{"compound": "Sr2RuN2", "space_group": "I4/mmm", "method": "PBEsol+DMFT", "largest screened d-shell local moment in the paramagnetic phase [μ_B]": 0.079, "largest instantaneous d-shell moment m_inst [μ_B]": 1.352, "quasiparticle mass enhancement": 1.093}
{"compound": "RbCa₂Cl₅", "space_group": "Immm", "system": "at a pressure of 4.5 GPa", "method": "r²SCAN+D3(BJ)", "ε(0)": 6}
{"compound": "BaFe2C2", "space_group": "I4/mmm", "system": "-3% biaxial strain in the (001) plane", "method": "HSE06", "volume [Å³ per atom]": 13}
{"compound": "Rb2MnCl5Br", "space_group": "I4mm", "method": "SevenNet-l3i5 (machine-learned potential)", "Hill shear modulus [GPa]": 5.09, "modulus of elasticity (Hill average) [GPa]": 13.31, "C11 [GPa]": 20.32, "C12 [GPa]": 5.80, "C13 [GPa]": 9.16, "C33 [GPa]": 14.83}